Calculated properties

DFT-LDA predicts that rocksalt MgO with 4 Mg replaced by Be in a supercell of 16 formula units (+1% biaxially strained (001) film modeled by one SQS, P1 space group, pseudocubic axes chosen so that a ≤ b) (remark: the same calculation in r2SCAN+rVV10 missed its lab check; r2SCAN+rVV10 missed a lab check of how strain shifts anatase's soft mode) has an ω_soft (E ∥ a) of 423 1/cm, a b-axis soft-mode frequency of 385 1/cm, a wavenumber of the soft transverse optical phonon polarised along c of 446 1/cm, a ratio of the soft-mode dielectric strength to the ionic permittivity along a of 0.08, a fractional soft-mode contribution to ε_ion along b of 0.11 and a soft-mode fraction of the ionic dielectric tensor component ε_ion,cc of 0.07.
PBEsol on HSE06 geometries gives vanadium (V, which isn't a vacancy) on Si's site in alpha-quartz SiO2 (space group P3221) (charge 0, spin 1/2, about C2 symmetry, nucleus: O with 2 Si at 1.61 Å, 3.59 Å from the atom with the most spin, mean of 2 alike) an isotropic hyperfine parameter a for ¹⁷O of -1.69 MHz, an anisotropic ¹⁷O hyperfine coupling constant b (A∥ = a + 2b) of -0.33 MHz, an e²qQ/h for ¹⁷O of -5.12 MHz and a Voronoi spin population of the atom of 0.001 electrons.
rev-vdW-DF2 predicts that Si3H8* on Si-terminated C54-TiSi2(111) precovered with 8.8 Si*/nm² (surface cell area 1.36 nm²) (remark: this method missed its lab check on clean surfaces; an adsorbed state may be short-lived; it may split as it lands; it binds differently on the clean surface) has an E_ads − E_ads(clean surface), positive if weaker of 0.29 eV.
r²SCAN+SOC + Boltzmann transport with a constant mean free path predicts that Y3Rh3Ga8 (space group Immm, orthorhombic) (crystal structure from r²SCAN, cell edges a, b, c in order of increasing length) (remark: the same calculation in r2SCAN missed its lab check; the mean Hall coefficient's sign depends on the scattering that is assumed) has an ordinary Hall coefficient for B ∥ a and ωcτ ≪ 1 at 295 K (RH < 0 for electrons) of -2.90 ×10⁻¹⁰ m³/C, a low-field Hall coefficient R0 for H ∥ b at T = 295 K of 2.38 ×10⁻¹⁰ m³/C, a normal Hall coefficient at 295 K in a weak magnetic field parallel to c (negative for n-type conduction) of 2.74 ×10⁻¹⁰ m³/C and an orientationally averaged weak-field ordinary Hall coefficient at 295 K of 0.741 ×10⁻¹⁰ m³/C.